Fe transport along the Σ7 symmetric tilt grain boundary of fcc Al (boundary plane (321), tilt axis [-111]) by RPBE (remark: the same calculation in r2SCAN missed its lab check; metastable, as the host can rebuild around the defect) => E_seg relative to the most stable bulk Al site (negative = bound) -0.81 eV